{"compound": "LaCu2BiO2S2", "space_group": "No. 99", "method": "LC-ωPBE", "volume per atom [Å^3/atom]": 16.2}
{"compound": "Ti4C2GeZn", "space_group": "No. 187", "system": "using the Ti4C2GeSn cell parameters", "method": "HSE06", "calculated E_gap [eV]": 0.00}
{"compound": "SrCd2O3", "space_group": "No. 71", "method": "LDA", "ΔHf [eV atom⁻¹]": -1.83}
{"compound": "Cu2CaSnSSe3", "space_group": "No. 8", "method": "PBEsol", "ΔHf [eV atom⁻¹]": -0.65}